{"compound": "O3SiZn", "space_group": "No. 62", "method": "PBE", "transverse speed of sound in a polycrystal [km/s]": 5.013, "elastic Debye temperature [K]": 809.4}
{"compound": "TiSiO4", "space_group": "Cmmm", "method": "LDA+U", "transverse speed of sound in a polycrystal [km/s]": 5.721, "elastic Debye temperature [K]": 911.3}
{"compound": "fcc Ag", "method": "PBEsol", "transverse speed of sound in a polycrystal [km/s]": 1.800, "elastic Debye temperature [K]": 236.6, "measured": "transverse speed of sound 1.6 km/s (0.99 fine), Debye temperature 225 K (fcc, bulk value)"}
{"compound": "Ge", "space_group": "No. 96", "method": "PET-OMAD-S (machine-learned potential)", "transverse speed of sound in a polycrystal [km/s]": 2.428, "elastic Debye temperature [K]": 294.0, "measured": "Ge (Fd-3m): transverse speed of sound 3.18 km/s (298 K, quasi-isotropic); Ge (phase not stated): Debye temperature 374 K (low-temperature value)"}
{"compound": "wurtzite AlN", "method": "rev-vdW-DF2", "transverse speed of sound in a polycrystal [km/s]": 6.165, "elastic Debye temperature [K]": 928.4, "measured": "transverse speed of sound 6.27 km/s (ceramic, hot pressed, 1% porosity), Debye temperature 950 K (wurtzite, 0 K, calorimetric)"}
{"compound": "Ga2InN3", "space_group": "No. 44", "method": "r2SCAN", "transverse speed of sound in a polycrystal [km/s]": 3.692, "elastic Debye temperature [K]": 525.9}
{"compound": "BaHf2O6Sr", "space_group": "No. 65", "method": "PBEsol", "transverse speed of sound in a polycrystal [km/s]": 3.572, "elastic Debye temperature [K]": 490.3}
{"compound": "B6N5P", "space_group": "No. 146", "method": "PBEsol", "transverse speed of sound in a polycrystal [km/s]": 9.360, "elastic Debye temperature [K]": 1615}
{"compound": "open-framework Si (Si24)", "method": "EDIP (force field)", "transverse speed of sound in a polycrystal [km/s]": 3.506, "elastic Debye temperature [K]": 417.9, "measured": "Si (Fd-3m): transverse speed of sound 5.35 km/s (298 K, isotropic average from elastic moduli); Si (cubic, Fd-3m): Debye temperature 645 K (single crystal)"}
{"compound": "CaCdO6Si2", "space_group": "No. 15", "method": "PBEsol", "transverse speed of sound in a polycrystal [km/s]": 3.074, "elastic Debye temperature [K]": 445.7}
{"compound": "C", "space_group": "No. 96", "method": "MACE-MPA-0 (machine-learned potential)", "transverse speed of sound in a polycrystal [km/s]": 11.07, "elastic Debye temperature [K]": 2048, "measured": "C (diamond, Fd-3m): transverse speed of sound 12.8 km/s, Debye temperature 2200 K (approximate)"}
{"compound": "cubic ZrO2", "space_group": "Fm-3m", "method": "PBEsol", "transverse speed of sound in a polycrystal [km/s]": 4.197, "elastic Debye temperature [K]": 631.7, "measured": "ZrO2 (phase not stated): transverse speed of sound 3660 m/s (ceramic, sample density 5.70 g/cm3)"}
{"compound": "cubic perovskite NaNbO3", "method": "PBE+D3(BJ)-ATM", "transverse speed of sound in a polycrystal [km/s]": 4.909, "elastic Debye temperature [K]": 701.9}
{"compound": "Al2InSb3", "space_group": "No. 156", "method": "PBEsol", "transverse speed of sound in a polycrystal [km/s]": 2.327, "elastic Debye temperature [K]": 245.7}
{"compound": "SnTi2Zn", "space_group": "No. 47", "method": "PBEsol", "transverse speed of sound in a polycrystal [km/s]": 2.985, "elastic Debye temperature [K]": 387.2}
{"compound": "In2SSe", "space_group": "No. 31", "method": "PBE", "transverse speed of sound in a polycrystal [km/s]": 1.668, "elastic Debye temperature [K]": 181.2}
{"compound": "N2NbTa", "space_group": "No. 44", "method": "PBEsol", "transverse speed of sound in a polycrystal [km/s]": 4.700, "elastic Debye temperature [K]": 702.2}
{"compound": "Al2Co", "space_group": "No. 164", "system": "spin-polarized, FM", "method": "LDA", "transverse speed of sound in a polycrystal [km/s]": 3.616, "elastic Debye temperature [K]": 510.6}
{"compound": "B3PAsSb", "space_group": "P3m1", "method": "PBEsol", "transverse speed of sound in a polycrystal [km/s]": 4.770, "elastic Debye temperature [K]": 643.2}
{"compound": "Se2Zr", "space_group": "No. 141", "method": "rVV10", "transverse speed of sound in a polycrystal [km/s]": 2.393, "elastic Debye temperature [K]": 263.1}
{"compound": "O3W", "space_group": "No. 129", "method": "BLYP", "transverse speed of sound in a polycrystal [km/s]": 3.514, "elastic Debye temperature [K]": 474.9, "measured": "O3W (phase not stated): Debye temperature 380 K (1 to 55 K, calorimetric, heat capacity)"}
{"compound": "Ba2O6ScTa", "space_group": "No. 123", "system": "P4/mmm configuration, 67% heteroatomic pairs", "method": "PBEsol", "transverse speed of sound in a polycrystal [km/s]": 3.743, "elastic Debye temperature [K]": 514.8}
{"compound": "InAlBi2", "space_group": "Amm2", "method": "r2SCAN", "transverse speed of sound in a polycrystal [km/s]": 1.671, "elastic Debye temperature [K]": 181.5}
{"compound": "Al3As2P", "space_group": "No. 119", "method": "optB88-vdW", "transverse speed of sound in a polycrystal [km/s]": 3.720, "elastic Debye temperature [K]": 434.6}